Simulation summary

crystal & functional & net change in energy since the start [eV] \\
\hline
Si: the Si(001) surface with 1 B, 2 Cl and 1 H added, structure 7debd7 & DFT (r2SCAN) & -0.15 \\
HfO2: monoclinic HfO2 with 1 C and 2 N added, and 2 O removed, structure fa5ecd & PBEsol & -2.52 \\